First-principles data

Hf₂SnN MAX phase (space group P6₃/mmc); PBEsol; square-wire resistivity ρ (w = 8 nm, T = 300 K): 19.8 μΩ-cm
stillwellite-type SrBAsO₅; r2SCAN; V/N: 12.5 A^3/atom
half-Heusler ZrCoBi; PET-OMAD, quasi-harmonic to first order (on a structure that the potential relaxed and DFT didn't); average linear thermal expansion coefficient at 300 K (machine-learning potential): 9.2 ppm/K; mean α_L (ML potential, 300–1000 K): 9.6 ppm/K; Grüneisen parameter γ at 300 K (MLIP): 1.71; axial thermal expansivity along a at T = 300 K using a machine-learned force field: 9.2 ppm/K; linear thermal expansivity parallel to b at T = 300 K (machine-learned force field): 9.2 ppm/K; α_c (300 K, MLIP): 9.2 ppm/K
Be(OH)₂ (space group P3̄m1); r2SCAN+rVV10; E_form: -1.60 eV per atom; vs lab value: Be(OH)2 (P212121): formation enthalpy -902.5 kJ/mol (298 K)
Hg3ZrTe2Br6 (space group C2/c); HSE06; theoretical electronic band gap: 2.99 eV
BaSrTi₂O₆ (space group Cm); HSE06; high-frequency dielectric constant ε_∞: 4.83; frequency of the lowest Γ-point optical mode: 102 cm^-1; max. Gamma-point phonon frequency (incl. LO/TO splitting): 813 cm^-1; average frequency of the IR-active modes: 165 cm^-1; vs lab value: Ba0.5Sr0.5TiO3 (alloy, Pm-3m): electronic permittivity 5.72 (298 K, square of refractive index, film deposited at 40% OMR, refractive index squared)
Rb₂BeF₆ (space group Fm3̄m); r2SCAN; density: 3.35 g/cm^3; E_hull (compound itself excluded from the hull): 232 meV atom⁻¹; cohesive energy of the solid: 3.53 eV per atom; density of states at the Fermi level: 1.46 per eV per atom
AgNbSe₂ (space group P6₃/mmc); r2SCAN; theoretical electronic band gap: 0.08 eV